Simulation summary

1. hydroxylated monoclinic HfO2(-111) surface (2.3 terminal OH/nm², 2.3 bridging OH/nm²), surface Hf atom (bonded to 6 O, and to As of the adsorbate; 1.9 Å below the adsorbate-free surface's top heavy atom) beside intact adsorbed AsH3, 0.76 nm⁻² coverage: PBEsol ΔSCF on r²SCAN+rVV10 geometries (remark: its lab check passed, but had no case like this; less sure for a transition metal in a compound) Hf 4f7/2 binding energy shift relative to the substrate peak 0.10 eV